DFT results

Within HSE06 hybrid DFT, Br$_{2}$Cl$_{4}$Cs$_{2}$Rh in I4/mmm is found to have a max. abs. magnetic moment per Rh atom (within atomic spheres) of 0.66 Bohr magnetons.

Within HSE06 hybrid DFT, Ba$_{5}$Ca$_{2}$O$_{15}$Ta$_{3}$ in I4/m is found to have a max. abs. magnetic moment per O atom (within atomic spheres) of 0.21 Bohr magnetons.

Within HSE06 hybrid DFT, F$_{6}$PtSc in P-1 is found to have a max. abs. magnetic moment per Pt atom (within atomic spheres) of 0.57 Bohr magnetons.

Within HSE06 hybrid DFT, CaIr$_{2}$O$_{6}$ in P-31m is found to have a max. abs. magnetic moment per Ir atom (within atomic spheres) of 0.82 Bohr magnetons and a max. abs. magnetic moment per O atom (within atomic spheres) of 0.26 Bohr magnetons.

CaF$_{11}$Sn$_{2}$ in Ibam was studied in HSE06 hybrid DFT, where its max. abs. magnetic moment per F atom (within atomic spheres) equals 0.85 Bohr magnetons.

Within HSE06 hybrid DFT, AlB$_{12}$H$_{12}$ in P-1 is found to have a max. abs. magnetic moment per Al atom (within atomic spheres) of 0.15 Bohr magnetons.

Cl$_{6}$In$_{2}$Ta in I4/mmm was studied in HSE06 hybrid DFT, where its max. abs. magnetic moment per Ta atom (within atomic spheres) equals 0.53 Bohr magnetons.

Within HSE06 hybrid DFT, BrCuLaO$_{7}$Ta$_{2}$ in P4/mmm is found to have a max. abs. magnetic moment per Cu atom (within atomic spheres) of 0.70 Bohr magnetons.

Within HSE06 hybrid DFT, AlW4Se8 in F-43m is found to have a max. abs. magnetic moment per W atom (within atomic spheres) of 0.18 Bohr magnetons.

Ba2CoF6 in P-1 was studied in HSE06 hybrid DFT, where its max. abs. magnetic moment per Co atom (within atomic spheres) equals 2.60 Bohr magnetons.

Na5MnZr2F15 in Cmcm was studied in HSE06 hybrid DFT, where its max. abs. magnetic moment per Mn atom (within atomic spheres) equals 4.21 Bohr magnetons.

Within HSE06 hybrid DFT, F$_{8}$Ni$_{3}$Rb$_{2}$ in C2/m is found to have a max. abs. magnetic moment per Ni atom (within atomic spheres) of 1.76 Bohr magnetons.